Computed values

crystal & symmetry & case & functional & result \\
\hline
ZnAl2SnN4 (zinc aluminum tin nitride) & Pm & neutral Al vacancy (V(Al)) (site 2 of 2), 32-atom cell & DFT-r2SCAN & calculated largest energy gap near the Fermi level 0.734 eV; calculated gap between the highest occupied and lowest unoccupied levels 0.000 eV \\
SrH4N2 & I41/amd & (110) surface, 9.6 Å film & DFT-PBEsol & VBM depth below vacuum 4.20 eV \\
KGaSe2 (potassium gallium selenide) & C2/c & - & DFT-PBEsol & reciprocal of the direction-averaged inverse hole effective mass 0.931 m₀; Hill-averaged shear modulus GH 8.49 GPa; polycrystalline Young's modulus (Hill) 21.63 GPa; ν (Hill average) 0.275; longitudinal wave velocity of the polycrystalline aggregate 2.685 km/s \\
VSnSe4 (vanadium tin selenide) & C2/m & two-dimensional (2D) nanosheet, 1 layer & EV93 & DOS near EF (about ±0.2 eV) 0.372 states/eV per atom; spin polarization P close to the Fermi level 73.90 %; highest spin moment of any atom 1.281 Bohr magnetons \\
Co5Pd2 intermetallic & C2/m & (100) facet, 8.4 Å film & PBEsol+DMFT & largest long-lived d-shell local moment in the paramagnetic state 1.741 Bohr magnetons; largest instantaneous d-shell magnetic moment 1.933 Bohr magnetons; quasiparticle mass renormalization 4.285 \\
BaIrIn2 intermetallic & R3m & (11-20) facet, 7.0 Å film & DFT-r2SCAN & mean nearest-neighbor separation 2.791 angstrom; film thickness t from the outermost nuclear positions 5.814 angstrom; separation of the closest pair of atoms 2.638 angstrom \\
La3Ir3Ga2 intermetallic & Cmcm & (010) facet, 11.8 Å film & DFT-PBEsol & calculated band-gap energy 0.00 eV \\
MgSc3In2 intermetallic & P-3m1 & (10-10) facet, 12.9 Å film & HISS & calculated band-gap energy 0.00 eV \\